DFT-PBEsol run on ordered CsMg0.5Cd0.5Br3 (Fm-3m) finished: Voigt–Reuss–Hill shear modulus = 15.23 GPa, polycrystalline Young's modulus (Hill) = 38.87 GPa, single-crystal elastic constant C11 = 53.13 GPa, single-crystal elastic constant C12 = 16.89 GPa, single-crystal elastic constant C44 = 13.56 GPa